DFT results

At the DFT-r2SCAN level, ScCu<sub>2</sub>In in P6<sub>3</sub>/mmc, no. 194 shows a worst-axis ρ<sub>0λ</sub> of 25.4 ×10⁻¹⁶ Ω m².
According to DFT-r2SCAN, La<sub>2</sub>Fe in Pnma, no. 62 has a worst-axis ρ<sub>0λ</sub> of 36.7 ×10⁻¹⁶ Ω m².
According to DFT-r2SCAN, Co<sub>7</sub>Pd in P-6m2, no. 187 has a worst-axis ρ<sub>0λ</sub> of 10.5 ×10⁻¹⁶ Ω m² and a spin polarization of the current of 69 %.
At the DFT-r2SCAN level, HfIrPt in Cmcm, no. 63 shows a worst-axis ρ<sub>0λ</sub> of 17.3 ×10⁻¹⁶ Ω m².
At the DFT-r2SCAN level, LaTi<sub>2</sub>Ir<sub>2</sub> in I4/mmm, no. 139 shows a worst-axis ρ<sub>0λ</sub> of 19.0 ×10⁻¹⁶ Ω m².
At the DFT-r2SCAN level, Zr<sub>11</sub>Co<sub>4</sub>Zn<sub>9</sub> in Cmmm, no. 65 shows a worst-axis ρ<sub>0λ</sub> of 59.6 ×10⁻¹⁶ Ω m² and a spin polarization of the current of -2 %.
According to r²SCAN+rVV10, La<sub>6</sub>GeSb<sub>2</sub>S<sub>3</sub> in C2/m, no. 12 has a worst-axis ρ<sub>0λ</sub> of 29.3 ×10⁻¹⁶ Ω m².
At the DFT-r2SCAN level, NiAuZn in P2<sub>1</sub>/m, no. 11 shows a worst-axis ρ<sub>0λ</sub> of 11.9 ×10⁻¹⁶ Ω m².
At the r²SCAN+rVV10 level, ZrSnSe<sub>2</sub> in R-3m, no. 166 shows a worst-axis ρ<sub>0λ</sub> of 23.4 ×10⁻¹⁶ Ω m².
According to DFT-r2SCAN, Zr3NiRhPtAl3 in P-6 has a worst-axis ρ<sub>0λ</sub> of 98.7 ×10⁻¹⁶ Ω m².
According to DFT-r2SCAN, ScCu<sub>2</sub>Au<sub>8</sub> in C2/m, no. 12 has a worst-axis ρ<sub>0λ</sub> of 18.2 ×10⁻¹⁶ Ω m².
At the DFT-r2SCAN level, MgAg<sub>3</sub>Al in P2<sub>1</sub>/c, no. 14 shows a worst-axis ρ<sub>0λ</sub> of 15.5 ×10⁻¹⁶ Ω m².
According to DFT-r2SCAN, Mg<sub>4</sub>Pt<sub>2</sub>InGe in P-6m2, no. 187 has a worst-axis ρ<sub>0λ</sub> of 229 ×10⁻¹⁶ Ω m².
According to DFT-r2SCAN, Na<sub>2</sub>PdPtIn<sub>4</sub> in Amm2, no. 38 has a worst-axis ρ<sub>0λ</sub> of 25.6 ×10⁻¹⁶ Ω m².
At the DFT-r2SCAN level, Yb<sub>2</sub>Ge in Pnma, no. 62 shows a worst-axis ρ<sub>0λ</sub> of 130 ×10⁻¹⁶ Ω m².
At the DFT-r2SCAN level, Ta<sub>2</sub>Be in I4/mcm, no. 140 shows a worst-axis ρ<sub>0λ</sub> of 14.6 ×10⁻¹⁶ Ω m².
According to DFT-r2SCAN, Zr<sub>2</sub>VZnN in P4/mmm, no. 123 has a worst-axis ρ<sub>0λ</sub> of 101 ×10⁻¹⁶ Ω m².
According to DFT-r2SCAN, FeCo<sub>2</sub>Pt<sub>5</sub> in Pbam, no. 55 has a worst-axis ρ<sub>0λ</sub> of 17.6 ×10⁻¹⁶ Ω m² and a spin polarization of the current of 48 %.
At the DFT-r2SCAN level, BaIr2B2 in Fddd shows a worst-axis ρ<sub>0λ</sub> of 39.8 ×10⁻¹⁶ Ω m².
At the r²SCAN+rVV10 level, Rh<sub>2</sub>SbTe<sub>2</sub> in P6<sub>3</sub>/mmc, no. 194 shows a worst-axis ρ<sub>0λ</sub> of 32.3 ×10⁻¹⁶ Ω m².
According to DFT-r2SCAN, Zr<sub>4</sub>RhCu in P4/mmm, no. 123 has a worst-axis ρ<sub>0λ</sub> of 27.2 ×10⁻¹⁶ Ω m².
According to DFT-r2SCAN, TiMnSn in P63/mmc has a worst-axis ρ<sub>0λ</sub> of 17.6 ×10⁻¹⁶ Ω m² and a spin polarization of the current of 34 %.
According to DFT-r2SCAN, Y<sub>2</sub>Fe<sub>6</sub>Ge<sub>3</sub> in P-62m, no. 189 has a worst-axis ρ<sub>0λ</sub> of 39.4 ×10⁻¹⁶ Ω m².
According to DFT-r2SCAN, Hf<sub>2</sub>N in P-3m1, no. 164 has a worst-axis ρ<sub>0λ</sub> of 12.2 ×10⁻¹⁶ Ω m².
At the r²SCAN+rVV10 level, SrCaRhGa in R3m, no. 160 shows a worst-axis ρ<sub>0λ</sub> of 19.9 ×10⁻¹⁶ Ω m².
According to DFT-r2SCAN, LuPtGe in Pnma, no. 62 has a worst-axis ρ<sub>0λ</sub> of 28.5 ×10⁻¹⁶ Ω m².
At the r²SCAN+rVV10 level, NaAgSbBr6 in P312 shows a worst-axis ρ<sub>0λ</sub> of 83.1 ×10⁻¹⁶ Ω m² and a spin polarization of the current of -24 %.
According to DFT-r2SCAN, Pt<sub>9</sub>In<sub>2</sub>Ga in P4/mmm, no. 123 has a worst-axis ρ<sub>0λ</sub> of 17.0 ×10⁻¹⁶ Ω m².
According to DFT-r2SCAN, Ca2GaSnN in P21/m has a worst-axis ρ<sub>0λ</sub> of 455 ×10⁻¹⁶ Ω m².
At the DFT-r2SCAN level, Pd<sub>6</sub>ZnAl in P4/mmm, no. 123 shows a worst-axis ρ<sub>0λ</sub> of 9.08 ×10⁻¹⁶ Ω m².
At the DFT-r2SCAN level, HfIr<sub>2</sub>Si<sub>2</sub> in I4/mmm, no. 139 shows a worst-axis ρ<sub>0λ</sub> of 17.0 ×10⁻¹⁶ Ω m².
At the DFT-r2SCAN level, Ag<sub>2</sub>SnV<sub>3</sub>S<sub>6</sub> in P-62m, no. 189 shows a worst-axis ρ<sub>0λ</sub> of 33.6 ×10⁻¹⁶ Ω m².